1. hafnium oxide (No. 29), migration of the Cu interstitial, path: the lowest for long-range travel along one line, charge +2: r²SCAN (remark: the supercell may bias an open shell's anisotropy; not checked against measurements) minimum eigenvalue of ΔP_ij = P_ij(saddle) − ⟨P_ij(ground state)⟩, averaged over orientations, P being the elastic dipole tensor (positive for expansion) -6.4 eV, intermediate principal value of the saddle-point elastic dipole tensor relative to the orientation-averaged ground state (positive = expansive) 0.5 eV, maximum eigenvalue of the elastic dipole difference P_saddle − ⟨P_gs⟩, with ⟨ ⟩ the average over orientations (positive = expansive) 15.2 eV
2. rocksalt titanium carbide (No. 225), migration of the N interstitial, path: the lowest for long-range travel: PBEsol (remark: a rival form or path lies close; not checked against measurements) minimum eigenvalue of ΔP_ij = P_ij(saddle) − ⟨P_ij(ground state)⟩, averaged over orientations, P being the elastic dipole tensor (positive for expansion) -4.9 eV, intermediate principal value of the saddle-point elastic dipole tensor relative to the orientation-averaged ground state (positive = expansive) 3.9 eV, maximum eigenvalue of the elastic dipole difference P_saddle − ⟨P_gs⟩, with ⟨ ⟩ the average over orientations (positive = expansive) 9.5 eV
3. ruthenium, vacancy-mediated Co diffusion on the Ru sublattice, path: the lowest for long-range travel: PBEsol (remark: a rival form or path lies close; this method missed its lab check) minimum eigenvalue of ΔP_ij = P_ij(saddle) − ⟨P_ij(ground state)⟩, averaged over orientations, P being the elastic dipole tensor (positive for expansion) -1.0 eV, intermediate principal value of the saddle-point elastic dipole tensor relative to the orientation-averaged ground state (positive = expansive) 1.4 eV, maximum eigenvalue of the elastic dipole difference P_saddle − ⟨P_gs⟩, with ⟨ ⟩ the average over orientations (positive = expansive) 11.2 eV
4. rutile germanium dioxide (No. 136), migration of the P interstitial, path: the lowest for long-range travel, charge +3: HSE06 (remark: not checked against measurements) minimum eigenvalue of ΔP_ij = P_ij(saddle) − ⟨P_ij(ground state)⟩, averaged over orientations, P being the elastic dipole tensor (positive for expansion) -12.4 eV, intermediate principal value of the saddle-point elastic dipole tensor relative to the orientation-averaged ground state (positive = expansive) 1.6 eV, maximum eigenvalue of the elastic dipole difference P_saddle − ⟨P_gs⟩, with ⟨ ⟩ the average over orientations (positive = expansive) 9.9 eV